[r²SCAN] MgNi2O4 in I41/a, (101) surface, ending in half a plane of Ni over Mg: tensile surface stress averaged over directions = -0.3 N/m
[r²SCAN] YMgAu2 in Fm-3m, (1 1 1) face, a half layer of Mg termination above Au: tensile surface stress averaged over directions = 0.6 N/m
[r²SCAN] Ca3NbO6 in P21/c, (1 0 -2) face, a half layer of Ca termination above O: tensile surface stress averaged over directions = 1.4 N/m
[r²SCAN] K2IrF6 in P-3m1, (01-11) surface, ending in 2 F over F, from the bulk band edges: ionization energy = 6.49 eV
[HSE] Ba2P7Br in P21/m, (1 0 0) face, Ba termination above Br, from the bulk band edges: ionization energy = 4.20 eV
[r²SCAN] LaZnSbO in P4/nmm, (1 0 2) face, ZnO termination above Sb: surface energy = 0.55 J/m²
[r²SCAN] Pd2US4 in I41/a, (1 0 1) face, S termination above S and US and, on the other side, S termination above 3 Pd: mean surface energy = 0.91 J/m², empty surface states below conduction bottom = 0.33 eV, mean tensile surface stress averaged over directions = 1.2 N/m
[HSE] CuAlTeSe in Cc, (1 1 -1) face, Se termination above Al, from the bulk band edges: electron affinity = 3.44 eV
[HSE] hexagonal gallium mononitride, B_Ga-V_N complex: transition level above valence band (+3/+1) = 0.74 eV, transition level below conduction band (+3/+1) = 2.46 eV
[HSE] MgHg3S4 in P-43m, (110) surface, ending in Hg2S2 over MgHgS2, from the bulk band edges: electron affinity = 5.23 eV
[HSE] SrIn2Se4 in Fddd, Sr vacancy, site 8b at 0.12 0.12 0.62: transition level above valence band (+2/0) = 0.67 eV, transition level below conduction band (+2/0) = 1.88 eV, transition level above valence band (0/-2) = 0.95 eV, transition level below conduction band (0/-2) = 1.60 eV
[PBE0] disilicon dinitride oxide in Cmc21, point defect V_N (remark: v_N(+3) can rearrange into a lower defect; v_N can rearrange into a lower defect): metastable transition level above valence band (+3/+2) = 1.27 eV
[r2SCAN+rVV10] K2NiF4-type Ba2ZrS4, (1 1 0) face, a half layer of S termination above Ba2ZrS2: outer atoms move out from slab middle (S) = -0.27 Å
[r2SCAN with HSE06 band edges] Mg2GeSiN4 in Pmn21, Ge vacancy: transition level above valence band (+4/+3) = 0.33 eV, transition level below conduction band (+4/+3) = 3.64 eV, transition level above valence band (+3/+2) = 0.42 eV, transition level below conduction band (+3/+2) = 3.54 eV, transition level above valence band (+2/+1) = 1.43 eV, transition level below conduction band (+2/+1) = 2.54 eV
[r2SCAN with HSE06 band edges] Ba2Mg(BO3)2 in R-3m, N on O's site, in the growth that favours it most: formation energy with Fermi level in mid gap = 1.60 eV
[r²SCAN] RuGa2 in Fddd, (001) surface, ending in RuGa2 over RuGa2: surface energy = 1.81 J/m²
[r2SCAN with HSE06 band edges] BaAl4O7 in Pnma, point defect Mg_Al, Wyckoff 8d, x = 0.16, y = 0.0, z = 0.8, optimal growth conditions for forming this defect (remark: further charges may be stable): formation energy with Fermi level at valence band top (charge +1) = 2.07 eV, formation energy with Fermi level at valence band top (charge 0) = 1.87 eV, formation energy with Fermi level at valence band top (charge -1) = 3.73 eV
[r²SCAN] ScZr2N3 in P-3m1, (10-11) face, a half layer of N termination above Zr, N and Sc: outer atoms move out from slab middle (N) = -0.12 Å
[r2SCAN+rVV10 with HSE06 band edges] Al2SiTe in I-42d, point defect Mn_Al (remark: further charges may be stable): emission width at 300 K (electron capture at charge 0) = 0.26 eV
[r2SCAN with HSE06 band edges] ordered Ga0.5Al1.5O3 in R-3, point defect Cl_O, 18f site at (0.0, 0.31, 0.13): transition level above valence band (+1/0) = 5.84 eV, transition level below conduction band (+1/0) = 1.04 eV
[r²SCAN] 4H-carborundum, Ti_Si-V_Si complex (remark: Ti_Si–v_Si(-1) can rearrange into a lower defect; Ti_Si–v_Si can rearrange into a lower defect; v_Si can rearrange into a lower defect): binding energy (positive if they attract) (Ti_Si(0) + v_Si(-1) → Ti_Si–v_Si(-1)) = 0.16 eV
[HSE] TaON in C2/m, Co on Ta's site, site 4i at 0.19 0 0.8: transition level above valence band (-2/-3) = 1.42 eV, transition level below conduction band (-2/-3) = 1.96 eV
[HSE] K2HgO2 in I4/mmm, (1 1 0) face, K2HgO2 termination above K2HgO2, from the bulk band edges: ionization energy = 5.01 eV
[PBE0] α-aluminum(III) oxide, F_O-Zn_Al complex: transition level above valence band (+1/0) = 0.93 eV, transition level above valence band (0/-2) = 7.89 eV